Simulation summary

We ran mBEEF on VTaCS2 (P3m1) (remark: doubtful: it includes the strain energy of another functional's geometry) and found that its formation energy is -0.8 eV/atom.
When Mo5Ir (Amm2) is calculated with HSE (remark: doubtful: it includes the strain energy of another functional's geometry), the formation energy is 0.3 eV/atom.